Simulation summary

We ran rev-vdW-DF2 on MoO2(acac)2 adsorbed on Mo(321) precovered with 7.8 H per nm² (1.67 nm² cell, acac: acetylacetonate) (remark: this method missed its lab check on clean surfaces) and found that its adsorption energy (negative if bound) is -6.39 eV.